- SrHgPBr (Pmm2), uniaxially strained by +2% along [001], zero transverse strain: PET-OMAD-S+D3(BJ) (machine-learned potential) (remark: without LO-TO splitting) highest-frequency Γ mode without LO–TO splitting 345 cm⁻¹
- ordered Sc0.8Ga0.2N (C2/m): r2SCAN (remark: without LO-TO splitting) highest-frequency Γ mode without LO–TO splitting 636 cm⁻¹
- Zn3Se2Te (Imm2): LDA (remark: without LO-TO splitting) highest-frequency Γ mode without LO–TO splitting 230 cm⁻¹
- Sr2Ca2As2O (Imm2): PBEsol (remark: without LO-TO splitting) highest-frequency Γ mode without LO–TO splitting 406 cm⁻¹
- BaSrMgO3 (Imm2): CHGNet 0.3.0 (machine-learned potential) (remark: without LO-TO splitting) highest-frequency Γ mode without LO–TO splitting 529 cm⁻¹
- ordered AlP0.75As0.25 (Amm2), in the unit cell of Ga4P3As: r2SCAN (remark: without LO-TO splitting) highest-frequency Γ mode without LO–TO splitting 438 cm⁻¹
- PbCdSSe (P4/mmm): SevenNet-l3i5 (machine-learned potential) (remark: without LO-TO splitting) highest-frequency Γ mode without LO–TO splitting 158 cm⁻¹
- ordered MgZr0.5Ti0.5O3 (I4mm): r2SCAN (remark: without LO-TO splitting) highest-frequency Γ mode without LO–TO splitting 851 cm⁻¹